Simulation summary

Q: What does derived from G0W0@HSE06 give for Si$_3$As$_2$ [P6$_3$/mmc] (start: HSE06)?
A: The G₀W₀ quasiparticle gap opening relative to HSE06 is 0.48 eV.

Q: What does derived from G0W0@HSE06 give for CdI$_2$Cl$_3$ [P$\bar{1}$]?
A: The G₀W₀ quasiparticle gap opening relative to HSE06 is 1.50 eV.

Task: estimate the derived from G0W0@HSE06 result for RbTlBiF$_6$ [P2$_1$/c] (start: HSE06).
Answer: G₀W₀ quasiparticle gap opening relative to HSE06 2.36 eV

Task: estimate the derived from G0W0@HSE06 result for Cs$_2$Ba$_2$Te$_3$ [I4/mmm].
Answer: G₀W₀ quasiparticle gap opening relative to HSE06 0.89 eV